Calculated properties

La<sub>4</sub>CoInSb (No. 63) / r2SCAN meta-GGA / nearest neighbours (La–Co) 2.51 Å / nearest neighbours (La–In) 3.27 Å / nearest neighbours (La–Sb) 3.29 Å
Rb<sub>2</sub>BaOsO<sub>6</sub> (No. 148) / r²SCAN shifted to the HSE06 gap / refractive index at long wavelengths 2.19 / electronic permittivity 4.82 / refractive index at 589 nm 2.41 / birefringence at long wavelengths 0.000 / birefringence at 589 nm 0.000 / onset of direct absorption at 1 per μm 2.73 eV
MgInSn<sub>3</sub> (No. 40) / r2SCAN meta-GGA / states at the Fermi level 0.36 per eV per atom
RbHgPuSe3 (Cmcm) / r²SCAN+rVV10 / calculated band gap 0.59 eV
Ti6GaSn (Pm-3) / r2SCAN meta-GGA / states at the Fermi level 0.87 per eV per atom
InF4 (C2/m) / r²SCAN+rVV10 shifted to the HSE06 gap / refractive index at long wavelengths 1.42 / electronic permittivity 2.03 / refractive index at 589 nm 1.43 / birefringence at long wavelengths 0.102 / birefringence at 589 nm 0.107 / Abbe number 74
LiTi<sub>2</sub>CoIr<sub>2</sub>Al<sub>2</sub> (No. 115) / r2SCAN meta-GGA / electrons per atom (filled shells, Al 3p) 2.6 / band centre from the Fermi level (filled shells, Al 3p) -3.32 eV
Na<sub>6</sub>NpO<sub>6</sub> (No. 148) / r²SCAN shifted to the HSE06 gap / refractive index at long wavelengths 1.73 / electronic permittivity 2.98 / refractive index at 589 nm 1.76 / birefringence at long wavelengths 0.018 / birefringence at 589 nm 0.020 / Abbe number 32
Ca<sub>6</sub>Au<sub>5</sub>Sn (No. 71) / r2SCAN meta-GGA / unscreened plasma energy of free electrons 4.63 eV / least unscreened plasma energy over polarisations 4.37 eV / lowest plasmon 10.79 eV / plasmonic quality −ε1/ε2 at 633 nm 1.8 / sunlight absorbed by an opaque piece 32 % / daylight through a 10 nm film 60 %
Pd<sub>2</sub>Ag<sub>3</sub> (No. 123) / r2SCAN meta-GGA / mean Bader basin volume (Pd) 16.7 Å³ / mean Bader basin volume (Ag) 16.2 Å³
Rb<sub>2</sub>KAg<sub>3</sub>Bi<sub>2</sub> (No. 166) / r²SCAN+rVV10 / mean Bader charge (Rb) 0.72 e / mean Bader charge (K) 0.79 e / mean Bader charge (Ag) -0.23 e / mean Bader charge (Bi) -0.77 e
MgGe<sub>2</sub>VO<sub>6</sub> (No. 14) / r²SCAN+U / magnetic moment 0.00 μB/atom